First-principles data

formula; symmetry; case; theory; remark; result; observed
zinc-blende InP; F-43m; Ge on P's site, net spin 1 μB at charge 0 and 0 μB at charge -1; DFT (r2SCAN); this method missed its lab check; "trap level Et − Ev (0/−1) 0.15 eV; trap depth Ec − Et (0/−1) 0.88 eV"; "InP (F-43m): defect level above the valence band = 210 meV (for Ge, acceptor, P site); InP (zincblende, F-43m): defect level above the valence band = 210 meV (for Ge, deep acceptor)"
hydroxylated α-Al2O3(0001), with 15.3 bridging OH per nm²; -; "C atom (bonded to 3 H and C; one of 2 alike) of intact adsorbed Mg(EtCp)2, coverage 0.73 per nm²"; r²SCAN ΔSCF on r²SCAN+rVV10 geometries; "its lab check passed, but had no case like this; partly dissociated, with a bond stretched by over 18%"; C 1s binding energy (referenced to the vacuum level of the adsorbate-free surface, calibrated to one measured line) 288.18 eV; -
Si dangling bond (backed by two O and one Si) with B in place of the Si near the interface of SiO2 on Si(001) (model 2); -; a-SiO2 side of interface 1, d = 0.9 Å; DFT (r2SCAN); "one site in one model; the defect moves or rebonds away from this site; not checked against measurements"; passivation reaction energy (negative if exothermic) exchanging atoms with α-rhombohedral B and Si (Fermi level at mid-gap of Si) 0.52 eV; -
gas-phase EI fragmentation pathway CrF5 + e⁻ → CrF4 + F⁺ + 2e⁻; -; -; CCSD(T)//ωB97X-D3(BJ); "not checked against measurements; some of this molecule's thresholds have a large triples correction"; thermodynamic threshold energy at 0 K 18.68 eV; -
cubic diamond (carbon); -; Tc substitutional, charge 0, spin 1/2, about D2d symmetry, nucleus: C with 4 C at 1.52 to 1.55 Å, 3.92 Å from the atom with the most spin, mean of 4 alike; DD-PBE0 on HSE06 geometries; -; "carbon-13 contact hyperfine coupling 3.74 MHz; b(¹³C) (where A∥ = a + 2b) 0.74 MHz; Voronoi spin population of the atom 0.004 electrons"; -
fluorine outdiffusion at the molybdenum (111) surface; -; F coverage 5.8 atoms/nm² (3 per cell), most weakly bound atom moving from its most stable subsurface site (depth ≤ 2.15 Å) to its most stable surface site, the rest staying adsorbed; rev-vdW-DF2; "not checked against measurements; a lower route may have been missed"; "energy barrier for the entire pathway, neglecting zero-point vibrational energy 0.25 eV; ZPE(TS) − ZPE(IS) -0.02 eV; kinetic prefactor (300 °C) 5.4e+12 s⁻¹"; -
amorphous gallium zinc oxide with an atomic Ga:Zn ratio of 1:2; -; "Zn atom (bonded to 4 O; 3.89 Å from the defect) at an O vacancy holding one H (charge +1; as H on metal; the missing O was bonded to 1 Ga and 3 Zn; nearest metals Ga at 1.7 Å, Zn at 2.2 Å, Zn at 2.3 Å, Zn at 2.6 Å and Zn at 3.4 Å)"; HSE06 on r²SCAN geometries; "such values missed their lab check; a learned potential made the glass"; ⁶⁷Zn quadrupole coupling C_Q (eQV_zz/h) 24.0 MHz; -
H-terminated AlN(0001) apart from the reaction site; -; "reaction In(CH3)3(g) + NH2* → NH(In(CH3)2)* + CH4(g) (exchange with a surface group; the two bonds swap partners) at a surface Al atom, H coverage of 3/4 monolayer, adjacent Al-H group, surface supercell of 1.00 nm²"; ωB97M-V//r²SCAN+rVV10; "not checked against measurements; other bonds change too; the surface rearranged as it relaxed"; "energy of reaction between isolated reactants and isolated products -2.14 eV; E_rxn with the gaseous product still adsorbed, relative to the separated reactants -2.34 eV; energy needed to release the adsorbed product into the gas phase 0.20 eV"; -
amorphous In-Ga-Zn-O (In:Ga:Zn = 1:2:1); -; Ga atom (bonded to 5 O at 1.88 to 2.04 Å), sample 7, generated by quenching, no defect introduced; LAK on r²SCAN geometries; "such values missed their lab check; a learned potential made the glass; the sign means little, as η is near 1"; ⁷¹Ga C_Q 8.4 MHz; -
clean wz-ZnO(10-10) surface; -; "surface O atom (bonded to 3 Zn, and to Ti of the adsorbate; level with the adsorbate-free surface's top heavy atom; one of 2 alike) beside the adsorbed product of the step Ti(OiPr)4 → Ti(OiPr)3* + OiPr*, coverage 0.75 × 10¹⁴ cm⁻²"; PBEsol ΔSCF on r²SCAN+rVV10 geometries; "its lab check passed, but had no case like this; the product may have lower forms"; "O 1s binding energy (referenced to the vacuum level of the adsorbate-free surface, calibrated to one measured line) 535.67 eV; O 1s CLS relative to the substrate component 0.05 eV"; -
C on Si's site with added H near the interface of nitrided SiO2 on 4H-SiC(11-20); -; 6.8 Å into the 4H-SiC from interface 1; HISS; "one site in one model; shallow levels aren't counted; the passivant doesn't stay bonded at the defect"; "thermodynamically stable charge state with EF at the 4H-SiC valence band maximum 1 e; thermodynamically stable charge state with the Fermi level at the 4H-SiC CBM -1 e"; -
single Co adatom at a close-packed step of Ag(100); -; -; transition-state theory on RPBE with r²SCAN+rVV10's prefactor; "the same calculation in r2SCAN+rVV10 missed its lab check on barriers; the prefactor is assumed, and may be tenfold off"; "kex,down per path (T = 25 °C) 1.2e+09 s⁻¹; kex,down per path (T = 100 °C) 5.9e+09 s⁻¹; kex,down per path (T = 250 °C) 3.7e+10 s⁻¹; kex,down per path (T = 400 °C) 1e+11 s⁻¹"; -
reaction 2 Ru(Me-amd)2(CO)2(g) + 6 SiH3Cl(g) → Ru2Si3(s) + 4 CH3NCCH2(g) + 3 SiCl2(g) + 4 HCN(g) + 4 CO(g) + 15 H2(g); -; Me-amd: N,N'-dimethylacetamidinate; ωB97M(2) with measured sublimation enthalpies and rev-vdW-DF2's formation energy of the solid; the same calculation in ωB97M-V missed its lab check; ΔH(298 K) of reaction 15.87 eV; -
layered hexagonal (held flat) AlN with Zn on 8.33% of the cation sites and Hf on 8.33% of the cation sites; -; clamped to the wurtzite phase's (0001) plane at -2% biaxial strain, one quasi-random Al40Zn4Hf4N48 cell; DFT-LDA; not checked against measurements; "unit-cell dimension a 3.081 Å; lattice constant c 4.595 Å"; -
GeO2 on (001) germanium; -; "Ge dangling bond (backed by three O) (charge 0; spin moment 1 μB; 3.6 Å into the amorphous GeO2 from the interface; nearest its centre are Ge at 0.0 Å, O at 1.7 Å and O at 1.8 Å) in a stack"; PBEsol on HSE06 geometries; "atoms' shifts narrowly missed their lab check; one small model of the interface"; "initial-state Ge 2p binding energy shift due to the defect, for a single atom 0.0 Å from the defect centre 0.01 eV; initial-state O 1s binding energy shift due to the defect, for a single atom 1.7 Å from the defect centre 0.20 eV; mean initial-state O 1s core-electron binding energy shift (ΔCEBE) induced by the defect on 2 atoms lying 1.8 Å from its centre 0.15 eV; initial-state Ge 2p binding energy shift due to the defect, for a single atom 3.0 Å from the defect centre 0.02 eV; initial-state Ge 2p binding energy shift due to the defect, for a single atom 3.2 Å from the defect centre 0.03 eV; initial-state Ge 2p binding energy shift due to the defect, for a single atom 3.3 Å from the defect centre 0.03 eV"; -
Ta(NtBu)(NEt2)3 adsorbed on fluorinated β-Ga2O3(010), with 2.9 terminal F and 8.7 bridging F per nm²; -; coverage 0.49 per nm², intact; RPBE-D3//r²SCAN+rVV10; "not checked against measurements; the surface is metastable, as it has a lower form"; binding energy to the surface (negative if bound) -2.30 eV; -
a regular Zr-O bond near the interface of orthorhombic Hf0.5Zr0.5O2(100) on amorphous SiO2; -; 0.6 Å into the orthorhombic Hf0.5Zr0.5O2 from interface 1, total charge 0, reaction: Zr-O + H2O → Zr-OH + H-O; r²SCAN + transition-state theory with a kT/h prefactor; "one path at one site in one model; a route with other bond changes is lower; not checked against measurements"; "base-10 logarithm of the zero-point-corrected forward rate in s⁻¹ at 125 °C 10.9; base-10 logarithm of the zero-point-corrected forward rate in s⁻¹ at 400 °C 12.0; zero-point-corrected log10 of the reverse reaction rate in s⁻¹ at 125 °C 5.9; zero-point-corrected log10 of the reverse reaction rate in s⁻¹ at 400 °C 9.0"; -
monoclinic HfO2; P21/c; Te on O's site, charge -1, spin 1/2, on the O site with 3 Hf at a mean 2.08 Å, about C1 symmetry, nucleus: Hf with 7 O at 2.05 to 2.28 Å, 5.45 Å from the atom with the most spin; DD-PBE0 on HSE06 geometries; -; Voronoi spin population of the atom 0.005 electrons; -
hexacoordinate site on the (100) face of ScF3; -; ligand transfer F* + TiCl4 → Cl* + TiFCl3, which hands Cl to a top Sc atom (originally bonded to 6 F), 1.62 nm² supercell; ωB97M-V//r²SCAN+rVV10; not checked against measurements; "ΔE of the deepest bound state found vs. the separated reactants -2.11 eV; reaction energy from the most stable bound state found to the separated products 1.85 eV"; -
polar orthorhombic (Pca21) ZrO2 with Er on 6.25% of the cation sites and compensating vacancies on 1.56% of the O sites; -; (111) film, +2% biaxial strain, one Zr30Er2O63 SQS, lowest-barrier unconstrained switching path found, 32 f.u.; DFT-LDA; not checked against measurements; switching barrier Eb 11.8 meV per formula unit; -
orthorhombic titanium monosilicide (TiSi); Pnma, No. 62; anti-site disordering, long-range order 0.50, with 1 for full order and 0 for random, initialized ferromagnetically, frozen ions, averaged over crystal directions; PBEsol + Kubo-Greenwood; "not checked against measurements; the lattice partly rebuilt itself on relaxing; a cell changed shape, which a film might not allow; relaxed without spin"; "ρ0↑ (↑ = spin parallel to the starting moments) 370 uOhm cm; ρ0↓ (↓ = spin antiparallel to the starting moments) 370 uOhm cm"; -
gaseous MoOS2; -; name: oxodisulfidomolybdenum; G0W0@ωB97X-D3(BJ)//ωB97X-D3(BJ); not checked against measurements; "EB of occupied level 7 (numbered from the HOMO, degenerate levels grouped) 13.7 eV; EB of occupied level 8 (numbered from the HOMO, degenerate levels grouped) 13.9 eV; EB of occupied level 9 (numbered from the HOMO, degenerate levels grouped) 20.9 eV; EB of occupied level 10 (numbered from the HOMO, degenerate levels grouped) 28.2 eV"; -
nitrogen-doped SiGe (F-43m) with a dopant concentration of 2.2×10²⁰ atoms/cm³ (0.926% of the germanium replaced); -; chemically ordered alloy, ordered neutral dopants, lattice constants fixed at pristine r2SCAN values, dopant site symmetry 3m, SOC neglected; DFT (r2SCAN); "not checked against measurements; one dopant per cell can't show mixed charge states"; ratio of free-carrier concentration in the host bands to dopant concentration 0.00; -
single Fe adatom at a close-packed step of fcc Co(100); -; -; transition-state theory on r²SCAN+rVV10 with RPBE's prefactor; "this method missed its lab check on barriers; the prefactor is assumed, and may be tenfold off"; "kex,down per path (T = 25 °C) 31 s⁻¹; kex,down per path (T = 100 °C) 5100 s⁻¹; kex,down per path (T = 250 °C) 1.7e+06 s⁻¹; kex,down per path (T = 400 °C) 4.2e+07 s⁻¹"; -
gas-phase dissociative electron attachment e⁻ + Ta(vinyl)F4 → Ta(vinyl)F3⁻ + F; -; -; CCSD(T)//ωB97X-D3(BJ); not checked against measurements; thermodynamic threshold energy at 0 K 4.73 eV; -
cubic yttrium sesquioxide; Ia-3, No. 206; N incorporated on the O sublattice paired with F incorporated on the O sublattice, charge +1, spin 1/2, about C1 symmetry, nucleus: Y with 4 O at 2.16 to 2.30 Å, 1 N at 2.31 Å and 1 F at 2.53 Å, 2.31 Å from the atom with the most spin; hybrid DFT (HSE06); the isotropic part lacks core polarization; "⁸⁹Y principal hyperfine coupling constant (smallest in magnitude) 8.00 MHz; yttrium-89 principal hyperfine coupling of intermediate magnitude 8.45 MHz; ⁸⁹Y hyperfine A-tensor eigenvalue of largest magnitude 8.74 MHz"; -
the reaction CH3C(CH3)O* + O* → CH3C(CH2)O* + OH* on W(110); -; -; rev-vdW-DF2; this method missed its lab check; activation barrier from reactants adsorbed at infinite separation 1.31 eV; -
trigonal ditantalum carbide (Ta2C); P-3m1, No. 164; vacancy-mediated migration of Y, Ta-site substitutional–vacancy pair, vacancy also on the Ta site; PBEsol on r²SCAN geometries; "not checked against measurements; activation energies built on it missed their lab check"; "in-plane migration barrier, (001) plane 4.20 eV; upper bound on the barrier to 3D long-range migration, Em 6.43 eV; highest transition-state energy among the impurity hops, referenced to the ground-state impurity–vacancy complex 3.07 eV"; -
Mg monomer at an A step (square microfacet) on Al(111); -; -; DFT (PBEsol); -; step-foot site energy referenced to the terrace -0.705 eV; -
parallel bilayer of WSi2N4 in AbBcBbA AbBcBbA stacking; -; compressive normal stress of 2 GPa across the layers, letters run bottom to top, capital letters denote anions; DFT-LDA; not checked against measurements; "energy (enthalpy) relative to AbBcBbA BcCaCcB stacking 90.05 meV per unit cell; vertical distance between the nearest atomic planes of adjacent layers 3.287 Å"; -
Si(111) surface with all other sites capped by H; -; band of the wag of SiH2 bonded to Cl and Si (one mode per cell) at the reacting site after the step SiH2Cl2(g) → SiH2Cl* + Cl* (at two neighbouring top atoms (bare Si and bare Si)), 1.2 nm² surface cell; DFT (PBEsol); "not checked against measurements; the product may have lower forms"; infrared band strength per cell for out-of-plane polarisation 70 km/mol; -
cubic iridium (Ir); Fm-3m, No. 225; decohesion at a (111) layer of calcium atoms substituting for iridium, 1 Ca per 4 primitive in-plane unit cells (planar density 3.91 × 10¹⁴ cm⁻²), electrically neutral cell, cleaved between layers initially 2.22 Å apart, Ca on the relaxed fracture surface; DFT (r2SCAN); -; "net Bader charge of calcium 1.39 e; shortest calcium-iridium distance 2.955 Å; z(Ca) − z(topmost host atom) 1.16 Å"; -